## amorphous In-Ga-Zn-O (In:Ga:Zn = 1:2:1), O atom (bonded to 2 Ga and 2 Zn; 3.68 Å from the defect) at an O vacancy (charge 0; the missing O was bonded to 2 Ga and 2 Zn; nearest metals Ga at 1.3 Å, Zn at 1.8 Å, Zn at 2.0 Å, Ga at 2.4 Å and Ga at 3.2 Å)
HSE06 on r²SCAN geometries results
remark: such values missed their lab check; a learned potential made the glass; includes a lasting rearrangement of the glass
quadrupole coupling C_Q of ¹⁷O: 3.33 MHz

## single indium vacancy near the interface of fully strained In₀.₅Ga₀.₅As on (001)-oriented InP, 5.1 Å into the In0.5Ga0.5As from interface 1, at a site bonded to 4 As, Fermi level at the VBM of In0.5Ga0.5As, against tetragonal In
HISS results
remark: one site in one model; the defect moves or rebonds away from this site; not converged with the cell's size; a hybrid's energy for a metal is a doubtful reference; not checked against measurements
formation energy (charge +1): 3.32 eV